ordered Mg$_{0.75}$Cd$_{0.25}$Te (P$\bar{4}$3m, no. 215), magnesium-site rhenium, chemically ordered alloy, growth conditions giving the lowest formation energy, Δμ(Re) = 0 eV, Δμ(Mg) = -1.81 eV with respect to elemental Re and Mg by r²SCAN+rVV10 with HSE06 band edges (remark: not checked against measurements) => E$_{form}$ at the VBM (q = +2) 2.01 eV, E$_{form}$ at the VBM (q = +1) 2.63 eV, E$_{form}$ at the VBM (q = -1) 6.54 eV, E$_{form}$ at the VBM (q = -2) 10.10 eV
monoclinic ZrO$_{2}$ (P2$_{1}$/c, no. 14), complex formed by a missing oxygen atom and zirconium-site silicon, charge -1, spin 1/2, on the O site with 3 Zr at a mean 2.09 Å, about C1 symmetry, nucleus: Zr with 7 O at 2.04 to 2.29 Å, 3.41 Å from the atom with the most spin by hybrid DFT (HSE06) => ⁹¹Zr nuclear quadrupole coupling constant (NQCC) -21.3 MHz, quadrupole asymmetry parameter 0.16, atomic spin population (Voronoi partitioning) 0.011 electrons, integrated s spin density inside the atomic PAW sphere 0.002 electrons, d-orbital spin population in the atom's PAW sphere 0.009 electrons